Computed values

Q: What does r2SCAN give for the (320) facet of InGaN2 [Pna2_1]?
A: The surface energy is 1.68 J/m2.